Al1 Mg1 Rh2 (Fm-3m, #225); r2SCAN (remark: without LO-TO splitting); highest Γ-point phonon frequency 346 cm-1